First-principles data

Task: estimate the PBE result for Na₂Mn₂PAs [P4mm].
Answer: volume 19.0 Å³/atom

Task: estimate the PBE result for ScCu4In3O8 [C2/m].
Answer: formation energy -1.41 eV/atom

Task: estimate the PBE result for YTi₄Cu₃O₁₂ [Im-3] ([111] axis strained uniaxially by +0.8%).
Answer: density of states within about 0.4 eV of the Fermi level 0.199 states/eV per atom, largest spin moment on one atom 0.425 μB, energy relative to the unstrained cell 0.452 meV/atom and uniaxial stress, positive in tension 1.916 GPa

Q: What does PBEsol give for Mg₃P₂ [P-3m1]?
A: The lowest optical phonon at the zone centre (negative if imaginary) is 162.2 cm⁻¹, the mean electronic relative permittivity is 9.302 and the long-wavelength refractive index (mean over directions) is 3.050.